Simulation summary

Calculations on α-B₂O₃ (No. 152) with r2SCAN yield a D_calc of 2.52 g/cc, a decomposition energy (negative if stable) of -1284 meV per atom and a cohesive energy (E_coh) of 6.72 eV per atom. When it is measured, the density is 2.56 g/cm³ (B2O3-I (hexagonal)) and the cohesive energy is 6.4718 eV per atom (hexagonal, 0 K). Calculations on Sr2Cu2CoO2S2 (I4/mmm) with r2SCAN+rVV10 yield a D_calc of 5.51 g/cc, a decomposition energy (negative if stable) of 53 meV per atom and a cohesive energy (E_coh) of 4.81 eV per atom. With r2SCAN, we obtain for Lu₂FeAl₃ (No. 166) a D_calc of 7.37 g/cc, a decomposition energy (negative if stable) of 12 meV per atom, a cohesive energy (E_coh) of 4.45 eV per atom and a D(E_F) of 0.69 per eV per atom. With r2SCAN+rVV10, we obtain for Bi₃AuSe₂ (No. 65) a D_calc of 10.09 g/cc, a decomposition energy (negative if stable) of 55 meV per atom, a cohesive energy (E_coh) of 3.00 eV per atom and a D(E_F) of 0.31 per eV per atom. Calculations on full-Heusler Na₂TlSb with r2SCAN+rVV10 yield a D_calc of 5.89 g/cc, a decomposition energy (negative if stable) of 10 meV per atom and a cohesive energy (E_coh) of 2.26 eV per atom. Calculations on HfZr₅N₅ (No. 12) with OFR2 yield a D_calc of 8.21 g/cc and a D(E_F) of 0.41 per eV per atom. With r2SCAN+rVV10, we obtain for orthorhombic perovskite LaScO₃ a D_calc of 5.83 g/cc, a decomposition energy (negative if stable) of -72 meV per atom and a cohesive energy (E_coh) of 7.30 eV per atom. Measurements on LaScO3 (Pnma) find a density of 5.786 g/cm³ (perovskite, from unit-cell volume). With r2SCAN, we obtain for ScRhSb (No. 62) a D_calc of 7.76 g/cc, a decomposition energy (negative if stable) of 62 meV per atom, a cohesive energy (E_coh) of 4.97 eV per atom and a D(E_F) of 0.43 per eV per atom. With r2SCAN+rVV10, we obtain for BiSc₄Te₃ (No. 139) a D_calc of 6.27 g/cc, a decomposition energy (negative if stable) of 56 meV per atom, a cohesive energy (E_coh) of 4.55 eV per atom and a D(E_F) of 0.62 per eV per atom. Calculations on CuFe₈Ga₇Te₈O₄₈ (No. 149) with HSE06 yield a D_calc of 6.12 g/cc and a decomposition energy (negative if stable) of 82 meV per atom. With r2SCAN, we obtain for Ta₂CN (No. 123) a D_calc of 14.83 g/cc, a decomposition energy (negative if stable) of 178 meV per atom, a cohesive energy (E_coh) of 7.92 eV per atom and a D(E_F) of 0.36 per eV per atom. With r2SCAN+rVV10, we obtain for Na₂CdSe₂ (No. 72) a D_calc of 4.12 g/cc, a decomposition energy (negative if stable) of 39 meV per atom and a cohesive energy (E_coh) of 2.84 eV per atom. With r2SCAN, we obtain for MnCo₂Ga₃ (No. 123) a D_calc of 8.51 g/cc, a decomposition energy (negative if stable) of 54 meV per atom, a cohesive energy (E_coh) of 3.69 eV per atom and a D(E_F) of 0.44 per eV per atom. Calculations on cubic SrF2 (Fm-3m) with r2SCAN yield a D_calc of 4.30 g/cc, a decomposition energy (negative if stable) of -872 meV per atom and a cohesive energy (E_coh) of 5.42 eV per atom. Experiment gives it a density of 4.24 g/cm³ (theoretical full density) and a cohesive energy of 1534 kJ/mol (atomization energy of the solid, per formula unit). Calculations on ScSb₃Te₆ (No. 11) with r2SCAN+rVV10 yield a D_calc of 6.03 g/cc, a decomposition energy (negative if stable) of 74 meV per atom and a cohesive energy (E_coh) of 3.12 eV per atom. Calculations on Th₅AsSe₄ (No. 71) with PBEsol yield a D_calc of 10.10 g/cc, a decomposition energy (negative if stable) of 1 meV per atom and a D(E_F) of 0.68 per eV per atom.